First-principles data

At the r2SCAN with HSE06 band edges level, interstitial Cu in wurtzite BeTe (No. 186) (in the growth that favours it most) shows a formation energy ΔEf with the Fermi level at the center of the bandgap of 2.24 eV.

According to r2SCAN with HSE06 band edges, interstitial H in epsilon-V4Ag2O11 (in equilibrium with the phases into which the crystal would decompose) has a formation energy ΔEf with the Fermi level at the center of the bandgap of -0.27 eV.